Simulation summary

At the r2SCAN meta-GGA level, Hf5Ge3 (P63/mcm) (-1% biaxial strain in the (0001) plane) shows a lattice constant a of 7.864 Å, a lattice constant c of 5.549 Å, a density of 12.41 g/cm³, a mean distance to the nearest neighbour of 2.714 Å, a shortest distance from Ge to its first shell of neighbours of 2.693 Å and a longest distance from Ge to its first shell of neighbours of 3.270 Å. In experiments on unstrained Hf5Ge3 (D8_8, P63/mcm), a = 7.941, c = 5.542 Å.

At the r2SCAN meta-GGA level, Hf3Ge2 (No. 127) (-1.2% biaxial strain in the (001) plane) shows a lattice constant a of 7.030 Å, a lattice constant c of 3.739 Å, a density of 12.23 g/cm³, a mean distance to the nearest neighbour of 2.676 Å, a shortest distance from Ge to its first shell of neighbours of 2.589 Å and a longest distance from Ge to its first shell of neighbours of 2.837 Å. Experiment gives unstrained Hf3Ge2 (U3Si2 type, P4/mbm) a = 7.06, c = 3.72 Å.